Q: What does OFR2 give for a neutral vacant aluminum site (VAl) (next to 4 Ag and 6 Al) in Ag5Al7Y (C2) (26-atom cell)?
A: The density of states within about 0.4 eV of the Fermi level is 0.280 states/eV per atom.

Task: estimate the r²SCAN result for the (100) surface of Ru2PtGa3 (Cmmm) (8.4 Å film).
Answer: density of states within about 0.2 eV of the Fermi level 0.529 states/eV per atom

Task: estimate the r2SCAN+D3(BJ) result for a chlorine atom occupying a selenium lattice site (ClSe) (site 4 of 7) in ordered HfSe1.75Te0.25 (P3m1) (1 in 21).
Answer: substitution energy -0.31 eV

Task: estimate the r²SCAN result for a barium atom occupying a lanthanum lattice site (BaLa) in LaP2Sb (Cm) (1 in 9).
Answer: lattice constant a 11.48 Å, lattice constant b 3.982 Å, lattice constant c 4.409 Å, mean distance from the doped site to its 9 nearest neighbours 3.277 Å and change in volume per atom 1.690 %

Q: What does HSE give for O3Sn2Zn (Pmn21)?
A: The calculated band gap is 1.94 eV.

Task: estimate the MACE-MPA-0 (machine-learned potential) result for lanthanum yttrium oxide (LaYO3) (P-6m2).
Answer: bulk modulus 99 GPa

Task: estimate the MACE-MPA-0 (machine-learned potential) result for KNb2O9Rb2Ta (P3m1).
Answer: elastic constant C11 183.8 GPa, elastic constant C12 62.70 GPa, elastic constant C13 34.95 GPa, elastic constant C33 199.2 GPa, elastic constant C44 24.17 GPa and highest zone-centre vibration of the computed cell 843.5 cm⁻¹

Q: What does GGA-PBEsol give for Ca2RuSi2 (C2/m)?
A: The formation energy is -0.60 eV per atom.

Q: What does r²SCAN give for Ag2CaS2 (P-3m1)?
A: The hole mass (harmonic mean over directions) is 0.489 m_e.

Q: What does HSE give for Cd4HgSeTe4 (Cm)?
A: The lattice constant a is 23.81 Å, the lattice constant b is 4.586 Å, the lattice constant c is 6.468 Å, the density is 6.057 g/cm³, the mean distance to the nearest neighbour is 2.769 Å and the β of the conventional cell is 105.7 °.

Task: estimate the SevenNet-l3i5+D3(BJ) (machine-learned potential) result for S4Se2Sn3 (C2/m).
Answer: shear modulus (Hill average) 17.62 GPa, Young's modulus (Hill average) 44.62 GPa and Poisson's ratio (Hill average) 0.266

Task: estimate the OFR2 result for a neutral tungsten antisite on the tantalum site (WTa) (site 3 of 3) in Al2C4Ta5W (P-3m1) (48-atom cell).
Answer: density of states within about 0.4 eV of the Fermi level 0.337 states/eV per atom

Q: What does GGA-PBEsol give for a scandium atom occupying a zirconium lattice site (ScZr) (next to 4 Mg and 8 Zr) in ordered Mg0.5Zn0.5Zr2 (P4/mmm) (1 in 16)?
A: The substitution energy is -0.09 eV.

Q: What does r²SCAN give for CoPtTiW (Pmmm)?
A: The lattice constant a is 3.666 Å, the lattice constant b is 3.862 Å and the lattice constant c is 3.954 Å.

Task: estimate the BEEF-vdW result for Br substituting for S (site 2 of 3) in PtTa2S6 (C2/m) (1 in 18).
Answer: density of states within about 0.4 eV of the Fermi level 0.147 states/eV per atom

Task: estimate the HSE result for Au2GaSb(110) (I-42d) (11.2 Å film) (remark: doubtful: it includes the strain energy of another functional's geometry).
Answer: surface energy 0.40 J/m²

Task: estimate the EV93 result for F5GaSn (C2/c).
Answer: calculated widest gap near the Fermi level 4.040 eV and calculated gap between filled and empty levels 4.040 eV

Task: estimate the PET-MAD-S 1.6 (machine-learned potential) result for a neutral Pt vacancy (next to 4 Sb and 2 Sn) in Pt2SnSb3 (Pm) (24-atom cell, from the pure elements).
Answer: formation energy 3.11 eV

Q: What does r2SCAN+rVV10 give for the (001) surface of NbNi2 (I4/mmm) (15.6 Å film)?
A: The work function is 5.19 eV.

Task: estimate the GGA-PBEsol result for CaCu2Ge (P63/mmc).
Answer: density of states within about 0.4 eV of the Fermi level 0.364 states/eV per atom

Q: What does r²SCAN give for Ga2Mo2Ti(100) (P4/mbm) (16.7 Å film)?
A: The surface energy is 2.76 J/m².

Q: What does GGA-PBEsol give for a zinc atom occupying a copper lattice site (ZnCu) (site 1 of 2) in Cu3Ni4Pd (P2/c) (1 in 12)?
A: The substitution energy is -0.66 eV.

Q: What does PET-OMat-S (machine-learned potential) give for ordered Nb2MoSi1.5Ge0.5 (Amm2)?
A: The volume is 15.8 Å³ per atom.

Task: estimate the vdW-DF-cx result for N2O3Zr8(110) (C2/m) (16.4 Å film).
Answer: density of states within about 0.2 eV of the Fermi level 0.629 states/eV per atom